At the DFT (PBEsol) level, MnCoAl (P4/nmm) shows an incompressibility of 206 GPa. According to DFT (PBEsol), aluminum orthoniobate (C2/c, monoclinic) has an incompressibility of 232 GPa. At the SevenNet-0 (machine-learned potential) level, Ga2Ag2Ca (P4/nmm, tetragonal) shows an incompressibility of 55 GPa. According to DFT (PBEsol), Pd4Cr (I4/m, tetragonal) (remark: not the ground state) has an incompressibility of 187 GPa. At the DFT (r2SCAN) level, AgPt2IrO6 (R3, rhombohedral) shows an incompressibility of 174 GPa. At the DFT (PBEsol) level, Mg3La3Ir2Au (P-62m) shows an incompressibility of 81 GPa. According to DFT (r2SCAN), TiO (Fm-3m) has an incompressibility of 240 GPa. At the SevenNet-0 (machine-learned potential) level, SBN50 (P2/m, monoclinic) shows an incompressibility of 100 GPa. At the DFT (r2SCAN) level, RuIr2TaSi2 (I4mm, tetragonal) shows an incompressibility of 289 GPa. At the DFT (PBEsol) level, Ga2In3P4Sb (Cm, monoclinic) shows an incompressibility of 66 GPa. At the DFT (PBEsol) level, Al2ZnSc2 (P4/mbm, tetragonal) shows an incompressibility of 82 GPa. At the MACE-MPA-0 (machine-learned potential) level, Al5Ni3Ru2 (Cmmm, orthorhombic) shows an incompressibility of 183 GPa.